DFT results

monoclinic Na₄AgF₄Br (space group #8) by PET-MAD-S 1.6 (machine-learned potential) (remark: doubtful: the cell and its end members may not have kept one structure) -> ΔH_mix relative to Ag₅F₄Br (I4/m) and Na₅F₄Br (I4/m) 6.443 meV/atom